We ran r2SCAN with HSE06 band edges on Sc3CoC4 on top of CdZnTe2(110) (remark: this method failed its lab check) and found that its n-SBH is 0.03 eV and its p-SBH is 1.45 eV.
When 1L GaS/Td-MoTe2 is calculated with r2SCAN+rVV10 with HSE06 band edges (remark: this method failed a lab check: a barrier's change between two contacts, against spectra), the n-SBH is 1.216 eV and the p-SBH is 2.058 eV.
We ran r2SCAN with HSE06 band edges on ScIr2 on top of AlGaN2(0001) (remark: this method failed its lab check) and found that its n-SBH is 0.72 eV and its p-SBH is 3.47 eV.
We ran r2SCAN with hybrid band edges on the amorphous Sc0.8Nd0.2O1.29N0.14/4H-SiC heterojunction (remark: a learned potential made the glass; this method failed a lab check: barrier for electrons; 4f levels left out) and found that its conduction band offset (insulator relative to the semiconductor) is 0.462 eV.
We ran r2SCAN+rVV10 with HSE06 band edges on a film of orthorhombic HfSi(001) on monoclinic Gd3BiO3(001) (remark: this method failed a lab check: a barrier's change between two metals on one substrate; 4f levels left out) and found that its n-SBH is 0.89 eV and its p-SBH is -0.27 eV.
When 1L arsenene/Zn(0001) is calculated with r2SCAN+rVV10 with HSE06 band edges (remark: this method failed a lab check: a barrier's change between two contacts, against spectra), the n-SBH is 0.625 eV and the p-SBH is 1.48 eV.
When VB2 on β-Ga2O3(100) is calculated with r2SCAN with HSE06 band edges (remark: this method failed its lab check), the n-SBH is 0.19 eV and the p-SBH is 4.00 eV.
We ran r2SCAN+rVV10 with HSE06 band edges on a film of rhombohedral SrSn2As2(0001) on chalcopyrite-type CuPN2(110) (remark: this method failed a lab check: a barrier's change between two metals on one substrate) and found that its n-SBH is 1.99 eV and its p-SBH is 1.29 eV.
We ran r2SCAN+rVV10 with HSE06 band edges on a film of cubic ScAl3(100) on monoclinic Al2O3(100) (remark: this method failed a lab check: a barrier's change between two metals on one substrate) and found that its n-SBH is 1.88 eV and its p-SBH is 4.76 eV.
When the Ni(111)/baddeleyite-structured HfO2(111) interface is calculated with r2SCAN+rVV10 with HSE06 band edges, the n-SBH is 2.00 eV. In the lab, Ni on HfO2 shows a Schottky barrier for electrons of 3.4 eV (ALD film on (100) Si, internal photoemission).
We ran r2SCAN with HSE06 band edges on V3Ir on top of AlN(10-10) (remark: this method failed its lab check) and found that its n-SBH is 2.63 eV and its p-SBH is 2.98 eV.
We ran r2SCAN with HSE06 band edges on Zr5Te4 on top of 4H-SiC(0001) (remark: this method failed its lab check) and found that its n-SBH is 1.27 eV and its p-SBH is 1.86 eV.